DFT results

hybrid DFT (HSE06) predicts that a defect pair of an Al atom occupying a Ge lattice site and a missing O atom in α-quartz GeO2 (space group P3_121) (charge 0, spin 1/2, about C1 symmetry, nucleus: Ge with 3 O at 1.76 to 1.78 Å, with the most spin) has an e²qQ/h of ⁷³Ge of -9.47 MHz, an asymmetry parameter of the electric-field-gradient (EFG) tensor of 0.71, a site spin magnetisation (Voronoi-cell integration) of 0.619 electrons, an integrated s spin density inside the atomic PAW sphere of 0.185 electrons, a l = 1 component of the spin population in the atom's PAW sphere of 0.190 electrons and an atomic d spin population ρd (PAW sphere) of 0.008 electrons.
DFT (PBEsol) gives the band of the antisymmetric Si-N stretch of N bonded to Hf and two Si (one mode per cell) at the reacting site after the step N-HfCl3* + N2H4 → N-HfCl2(NHNH2)* + HCl (earlier: HfCl4 binds at N-H and loses Cl as HCl) on β-Si3N4(0001) surface terminated with 6.0 NH2 and 6.0 NH per nm² (1.5 nm² supercell) (remark: such values missed their lab check in r2SCAN+rVV10; the product may have lower forms) a harmonic vibrational frequency of 1041 cm-1.
harmonic transition-state theory on rev-vdW-DF2 predicts that Rh(acac)(CO)2* = Rh(CO)2* + acac* on Rh(211) (B precoverage 11.2 nm⁻²) (1.78 nm² cell, acac: acetylacetonate) (remark: this method missed its lab check on clean surfaces' barriers; the surface itself rearranges; no saddle, and the path may rise further; may be too fast, as any rise to the separated fragments isn't counted) has a log10 k_fwd (s⁻¹) at 200 °C of 5.1, a log10 k_fwd (s⁻¹) at 300 °C of 6.5 and a log10 k_fwd (s⁻¹) at 400 °C of 7.5.
r²SCAN on HSE06 geometries gives a Hg atom occupying a Si lattice site in α-quartz SiO2 (charge +1, spin 3/2, about C1 symmetry, nucleus: O with 1 Si at 1.67 Å, with the most spin, mean of 2 alike) (remark: a lower, rearranged state exists; the ground state is unsure; in a test radical the isotropic part was over 25% off the all-electron value) a ¹⁷O isotropic hyperfine coupling constant of -32.2 MHz and an electron–nuclear dipolar coupling constant T for ¹⁷O (A∥ = A_iso + 2T) of -41.5 MHz.
transition-state theory on RPBE with r²SCAN+rVV10's prefactor gives one adsorbed Ti atom on an Ir(100) substrate (remark: the same calculation in r2SCAN+rVV10 missed its lab check on barriers) a single-path hopping rate in the most favourable direction at 25 °C of 0.00067 s⁻¹, a single-path hopping rate in the most favourable direction at 100 °C of 0.96 s⁻¹, a single-path hopping rate in the most favourable direction at 250 °C of 3800 s⁻¹ and a single-path hopping rate in the most favourable direction at 400 °C of 370000 s⁻¹.
r²SCAN+rVV10 on rev-vdW-DF2 geometries gives an ordered monolayer of the phosphonic acid C10H6F17O3P (R-PO(OH)2 → RPO3H* + ½ H2, R = 1H,1H,2H,2H-perfluorodecyl) on bare θ-TaN(0001), ending in Ta (3.36 molecules/nm², 1 per cell) (remark: not checked against measurements) a substrate work function before coating of 5.24 eV.
DFT (PBEsol) predicts that tetragonal (P42/nmc) HfO2 with Y on 6.25% of the cation sites and P on 6.25% of the cation sites (stress-free, one quasi-random Hf28Y2P2O64 cell) (remark: not checked against measurements; the tetragonal cell is distorted, and is tetragonal only on average) has a pseudocubic lattice parameter, shortest axis of 5.060 Å, an intermediate pseudo-cubic cell parameter of 5.093 Å and a pseudocubic long-axis length of 5.168 Å.
DFT (r2SCAN) gives an In atom (neighbours O at 2.07, 2.11, 2.11, 2.18 and 2.31 Å; nearest metal In at 3.27 Å; 2.18 Å from the defect) at an O vacancy (charge +2; the missing O was bonded to 3 In and 1 Zn; nearest metals In at 2.2 Å, In at 2.4 Å, In at 2.4 Å, Zn at 2.9 Å and Ga at 3.5 Å) in amorphous multicomponent oxide with In, Ga and Zn cations in a mole ratio of 2:1:1 (remark: not checked against measurements; a learned potential made the glass; includes a lasting rearrangement of the glass; without the cell's charged background, about 0.2 eV higher per unit of positive charge; with the core hole its sign may differ) an initial-state ΔBE(In 1s) vs. the In mean in the defect-free film of 0.40 eV and an initial-state indium 1s core-electron binding energy minus that of the same atom without the defect of 0.65 eV.
r²SCAN+rVV10 predicts that hexagonal La2O3 (0001), bare before modification, with 1.7 O/nm² substituted by 2 Cl each (surface unit cell of 1.20 nm²) has a vacuum potential energy step change from the unmodified surface, relative to the deep-slab potential of 1.24 eV.
RPBE//rev-vdW-DF2 gives Al(C2H5)3 adsorbate on Al/Ni-terminated NiAl(110) with a preadsorbed Me-amd density of 3.0 nm⁻² (1.64 nm² cell, Me-amd: N,N'-dimethylacetamidinate) (remark: the same calculation in rev-vdW-DF2 missed its lab check on clean surfaces) an adsorption energy, with more negative values meaning stronger binding of 0.35 eV.
r²SCAN+rVV10 gives the band of the skeletal bend at C bonded to O and W (mixed with the skeletal bend at W bonded to four C and four Ru; the higher in wavenumber of 2 such; 2 modes per cell) at the reacting site after the step W(CO)5* → W(CO)4* + CO* (earlier: W(CO)6 dissociates at its bond to CO) on pristine Ru(0001) (1.0 nm² supercell) (remark: the product may have lower forms) a weight of the assigned motion in the band of 36 %.
HSE06 on r²SCAN+rVV10 geometries gives tetragonal (P42/nmc) ZrO2 co-doped with 12.5 at.% La and 6.25 at.% W (cation basis) (fully relaxed Zr26La4W2O64 supercell, one special quasi-random structure) (remark: the same calculation in r2SCAN+rVV10 missed its lab check; the tetragonal cell is distorted, and is tetragonal only on average) a relative energy with respect to the ferroelectric Pca2_1 phase of -34.2 meV per formula unit.